First-principles data

LiLu2CuSe4 [R3m], (0001) face, terminated at a different atomic plane by r2SCAN+rVV10 (remark: may be polar) → surface energy per unit area 0.83 J m⁻²
GdGa2 [P6/mmm], (0001) surface by r2SCAN meta-GGA → surface energy per unit area 1.54 J m⁻²